First-principles data

DFT (r2SCAN) run on Cs₄SnTe₃Se [Pnma, no. 62] finished: enthalpy of formation = -1.11 eV per atom
DFT (r2SCAN) run on CaIn₂S₄ [Cccm, no. 66] finished: enthalpy of formation = -1.21 eV per atom
DD-r2SCANH with spin-orbit coupling run on K12Hg2BiTe5 [R3m] finished: excess of the smallest direct bandgap over the fundamental bandgap at the DD-r2SCANH level = 0.00 eV
DFT (r2SCAN) run on RbHf₉N₁₀ [P3̄m1, no. 164] finished: largest {hkl} Wulff area fraction = 76 %, elongation of the equilibrium morphology = 1, equilibrium crystal shape (ECS) sphericity Ψ = 0.56, formation energy of a 5 nm nanoparticle = -1.668 eV per atom